First-principles data

| formula | space group | theory | remark | enthalpy of mixing ΔH_mix from the Imm2 end members Li2GeO3 and Li2GeS3 [meV atom⁻¹] |
|---|---|---|---|---|
| Li4Ge2S5O | Cm | PBEsol0 | doubtful: it includes the strain energy of another functional's geometry | 87.56 |